Simulation summary

We ran PET-OMAD-S+D3(BJ) (machine-learned potential) on Cs₂PbSnI₆ (space group Pmc2₁) (+1.5% biaxial strain parallel to (001), zero out-of-plane strain) and found that its energy difference ΔE with respect to the unstrained lattice is 2.029 meV/atom and its mean in-plane stress σ∥ (positive = tensile) is 0.519 GPa.
When WTeMo₂O₁₂ (space group I4mm) (ε_biax = +2% in the (001) plane) is calculated with PBE, the energy difference ΔE with respect to the unstrained lattice is 16.82 meV/atom and the mean in-plane stress σ∥ (positive = tensile) is 9.564 GPa.
We ran rVV10 on hexagonal BN (ε_biax = -2.4% in the (0001) plane) and found that its energy difference ΔE with respect to the unstrained lattice is 36.86 meV/atom and its mean in-plane stress σ∥ (positive = tensile) is -28.41 GPa.
When CdIn₂Se₄ (space group I4̄2m) (ε_biax = +2.4% in the (001) plane) is calculated with MACE-MPA-0 (machine-learned potential), the energy difference ΔE with respect to the unstrained lattice is 4.231 meV/atom and the mean in-plane stress σ∥ (positive = tensile) is 0.908 GPa.
We ran PBE on ordered Mg₀.₅Cd₀.₅S (space group R3m) (ε_biax = +1.5% in the (101̄0) plane) and found that its energy difference ΔE with respect to the unstrained lattice is 2.846 meV/atom and its mean in-plane stress σ∥ (positive = tensile) is 1.195 GPa.
When alpha-GaN (ε_biax = +1% in the (0001) plane) is calculated with PBEsol, the energy difference ΔE with respect to the unstrained lattice is 2.883 meV/atom and the mean in-plane stress σ∥ (positive = tensile) is 4.139 GPa.
We ran PET-MAD-S 1.6 (machine-learned potential) on ZrVMoSi₆ (space group P2) (ε_biax = +1.6% in the (001) plane) and found that its energy difference ΔE with respect to the unstrained lattice is 8.267 meV/atom and its mean in-plane stress σ∥ (positive = tensile) is 5.774 GPa.
We ran PET-MAD-S 1.6 (machine-learned potential) on Ga₂NP (space group P4̄m2) (-2.4% strain applied along the [100] axis) and found that its energy difference ΔE with respect to the unstrained lattice is 5.359 meV/atom and its uniaxial stress σ (positive in tension) is -4.482 GPa.
We ran SevenNet-0 (machine-learned potential) on Hf3ZrC2N2 (space group I4/mmm) (-2.25% biaxial strain in the (001) plane, other dimensions held) and found that its energy difference ΔE with respect to the unstrained lattice is 25.68 meV/atom and its mean in-plane stress σ∥ (positive = tensile) is -15.91 GPa.
We ran CHGNet 0.3.0 (machine-learned potential) on W3O8 (space group Cmmm) (+1.5% biaxial strain in the (001) plane) and found that its energy difference ΔE with respect to the unstrained lattice is 9.422 meV/atom and its mean in-plane stress σ∥ (positive = tensile) is 8.186 GPa.
We ran CHGNet 0.3.0+D3(BJ) (machine-learned potential) on BaSrHf2O6 (space group P4/mmm) (+0.8% uniaxial strain along [100]) and found that its energy difference ΔE with respect to the unstrained lattice is 0.781 meV/atom and its uniaxial stress σ (positive in tension) is 2.116 GPa.
When ordered GaP₀.₅As₀.₅ (space group Cmm2) (-2% strain applied along the [100] axis) is calculated with GFN1-xTB (tight binding), the energy difference ΔE with respect to the unstrained lattice is 2.770 meV/atom and the uniaxial stress σ (positive in tension) is -1.950 GPa.